{"formula": "(001)-oriented Sc2Zn3 surface", "sg": "Cmcm", "case": "top layer Sc2Zn3, then Sc2Zn3", "xc": "r²SCAN", "Δz of surface Zn (positive away from the slab center) [Å]": 0.01}